First-principles data

MGGAC predicts that In₂Al₃Sb₅ (R3̄m) has a computed band gap of 0.0 eV.

N12 predicts that ZrNb₃C₃ (R3m) has an energy of formation of -0.6 eV/atom.

HSE06 gives GeTe2 (P-3m1) a density of states within about 0.4 eV of the Fermi level of 0.519 states/eV per atom.

r2SCAN gives Be₂CdZn₂S₅ (R3m) (at a pressure of 16 GPa) a lowest optical phonon at the zone centre (negative if imaginary) of 24.91 cm⁻¹, a mean electronic relative permittivity of 5.554, a long-wavelength refractive index (mean over directions) of 2.357 and a birefringence (extraordinary less ordinary index) of 0.108.